DFT results

## alpha-quartz SiO2 [P3221], B on Si's site, charge +1, spin 1, about C2 symmetry, nucleus: O with 2 Si at 1.59 to 1.63 Å, 2.61 Å from the atom with the most spin, mean of 2 alike
r2SCAN on HSE06 geometries results
remark: a lower, rearranged state exists; HSE06, which gave the structure, may spread the hole too far; in a test radical the isotropic part was over 25% off the all-electron value
a_iso(¹⁷O): -3.96 MHz
axial component of the ¹⁷O hyperfine tensor, (A∥ − A_iso)/2: -5.77 MHz

## monoclinic hafnium(IV) oxide, Ta_i, charge -2, spin 1/2, about C1 symmetry, nucleus: O with 4 Hf at 2.16 to 2.25 Å, 3.06 Å from the atom with the most spin
HSE06 results
remark: this charge is never the stable one
a_iso(¹⁷O): -53.1 MHz
axial component of the ¹⁷O hyperfine tensor, (A∥ − A_iso)/2: -8.27 MHz
¹⁷O quadrupole coupling constant: -0.71 MHz
nuclear quadrupole coupling asymmetry η: 0.84
atomic spin population (Voronoi partitioning): 0.092 electrons
s-projected spin magnetization within the atom's PAW sphere: 0.006 electrons

## theta-aluminum(III) oxide, V_Al, charge +1, spin 1, on the Al site with 4 O at a mean 1.77 Å, about C1 symmetry, nucleus: O with 3 Al at 1.76 to 1.84 Å, 7.72 Å from the atom with the most spin
PBEsol on HSE06 geometries results
remark: the state is in doubt
a_iso(¹⁷O): -3.25 MHz
axial component of the ¹⁷O hyperfine tensor, (A∥ − A_iso)/2: -2.97 MHz
¹⁷O quadrupole coupling constant: 3.67 MHz
atomic spin population (Voronoi partitioning): 0.035 electrons